Simulation summary

Formula & System & Theory & Remark & ¹¹⁵In hyperfine tensor average (A$_{xx}$ + A$_{yy}$ + A$_{zz}$)/3 [MHz] & ¹¹⁵In hyperfine coupling tensor principal component (smallest in magnitude) [MHz] & ¹¹⁵In A-tensor principal value (middle by absolute value) [MHz] & ¹¹⁵In hyperfine coupling tensor principal component (largest in magnitude) [MHz] \\
\hline
amorphous InGaZnO4 (cooled at 270 K/ps) & In atom (neighbours O at 2.16, 2.23, 2.25, 2.32 and 2.34 Å; nearest metal Ga at 2.97 Å; 2.08 Å from the defect) with the most spin in its sphere at an O vacancy (charge +1; the missing O was bonded to 3 In and 1 Ga; nearest metals In at 2.1 Å, In at 2.3 Å, Ga at 2.7 Å, In at 2.8 Å and In at 3.6 Å) & HSE06 on r²SCAN geometries & not checked against measurements; a learned potential made the glass; it may ionize in a larger cell; this method's Ga and In couplings were 30 to 70% too small in two measured radicals; the isotropic part lacks core polarization; this form is never the stable one in HSE06 & 5603 & 5523 & 5525 & 5760 \\